{"compound": "MgCd2TeS2", "space_group": "Cc", "method": "PET-MAD-S 1.6 (machine-learned potential)", "formation energy [eV/atom]": -0.97}
{"compound": "InGaScAlO6", "space_group": "R3", "method": "GGA-PBE", "formation energy [eV/atom]": -2.43}